| Formula | Symmetry | System | Method | Remark | Result |
|---|---|---|---|---|---|
| HfO5Ti2 | P2_1/c | - | hybrid DFT (HSE06) | - | calculated E_g 1.27 eV |
| N4Ti2Zr | C2/m | - | DFT (r2SCAN) | - | calculated E_g 1.10 eV |
| Cs12O3P4S8Se5 | P1 | - | DFT (r2SCAN) | - | E_f -1.38 eV atom⁻¹ |
| H4LaY | R-3m | - | DFT (r2SCAN) | - | shear modulus G 45 GPa; Young's modulus (Y) 111 GPa |
| F7LaV | P-1 | - | r2SCAN+U+rVV10 | the magnetic order is undecided | max. atomic moment 0.78 μB; μ_0M 0.10 T; energy of the lowest non-ferromagnetic order relative to the ferromagnetic state 0.0 meV per magnetic atom |
| La2N4W | Fddd | spin-paired calculation | DFT (r2SCAN) | - | ρ 7.20 g/cm^3; cohesive energy (E_coh) 6.41 eV atom⁻¹ |
| RbBaNiIrO6 | R-3m | double counting: following, kelvin: 600 | r2SCAN+DMFT at 600 K, paramagnetic | - | band gap of the paramagnetic state from DMFT 0.0 eV; DMFT long-time local moment along one axis in the paramagnetic state, maximum over sites 1.80 μB; maximum root-mean-square z component of the instantaneous local moment in DMFT 1.86 μB |
| CTa3Ti | P2/m | - | DFT (r2SCAN) | - | E_f -0.35 eV atom⁻¹ |
| Ba2Ge18Ir18K3Na3Sr4 | Cmm2 | - | DFT (r2SCAN) | - | shear modulus G 38 GPa; Young's modulus (Y) 93 GPa |
| RhSbSe5Zr | P6_3mc | - | r2SCAN+rVV10 | - | ρ 6.31 g/cm^3; decomposition energy (negative if stable) 161 meV atom⁻¹; cohesive energy (E_coh) 4.24 eV atom⁻¹; N(E_F) 0.43 per eV per atom |
| Ga2Ge7 | Pmma | - | DFT-PBEsol | - | ρ 5.49 g/cm^3; N(E_F) 0.11 per eV per atom |
| O16V13 | C2 | element: Li | DFT (r2SCAN) | - | maximum strain on full Li insertion 1.7 %; specific capacity Q at full Li insertion 29 mAh/g |
| O5Sb2Sn2 | P2_1/c | - | r2SCAN+rVV10 | - | ρ 6.79 g/cm^3; decomposition energy (negative if stable) 59 meV atom⁻¹; cohesive energy (E_coh) 4.49 eV atom⁻¹ |
| Mn3MoN4 | Pnma | - | DFT (r2SCAN) | - | ρ 5.09 g/cm^3; decomposition energy (negative if stable) 65 meV atom⁻¹; cohesive energy (E_coh) 4.86 eV atom⁻¹ |
| FePdW2 | P4/nmm | - | DFT (r2SCAN) | - | E_f 0.20 eV atom⁻¹ |
| CoMnO6Sc2 | P31m | - | r2SCAN+U | - | E_f -2.75 eV atom⁻¹ |